Calculated properties

CaMg2MnH8 in P-3m1, no. 164 was studied in DFT-HSE06, where its magnitude of the largest Mn magnetic moment within atomic spheres equals 0.75 μB.
Within DFT-HSE06, Mn2IBr2F in P3m1, no. 156 is found to have a magnitude of the largest Mn magnetic moment within atomic spheres of 4.53 μB.
TlFe(PO4)2 in I-4m2, no. 119 was studied in DFT-HSE06, where its magnitude of the largest Fe magnetic moment within atomic spheres equals 4.21 μB.
Within DFT-HSE06, Rb3Tl3CoF8 in R-3m is found to have a magnitude of the largest Co magnetic moment within atomic spheres of 2.68 μB.
Hg2MnCl6 in C2/m, no. 12 was studied in DFT-HSE06, where its magnitude of the largest Mn magnetic moment within atomic spheres equals 4.52 μB.
Co6OF11 in C2, no. 5 was studied in DFT-HSE06, where its magnitude of the largest Co magnetic moment within atomic spheres equals 2.89 μB and its magnitude of the largest O magnetic moment within atomic spheres equals 0.34 μB.
PbVWO6 in C2, no. 5 was studied in DFT-HSE06, where its magnitude of the largest V magnetic moment within atomic spheres equals 0.79 μB.
Ba2SmMoO6 in P-1, no. 2 was studied in DFT-HSE06 (remark: 4f moments left out), where its magnitude of the largest Mo magnetic moment within atomic spheres equals 0.50 μB.